DFT results

Sn diffusion along the coincidence interface of Cu(111) with C-terminated 3C-SiC(-1-1-1), domain-matched at 13:9 surface unit cells, 13.9° twist, SiC carrying strains of -1.4% and -1.4% by GGA-PBEsol (remark: the same calculation in r2SCAN missed its lab check; an idealized interface) → E(substitutional Sn) − E(most stable Sn state there) 0.00 eV, energy difference between the substitutional Sn–vacancy pair on Cu sites and the most stable state of Sn there 0.44 eV